Calculated properties

As1 Cs1 Na1 Rb1 (space group P6<sub>3</sub>mc)
functional: MACE-MPA-0 (machine-learned potential)
bulk modulus B<sub>0</sub>: 9 GPa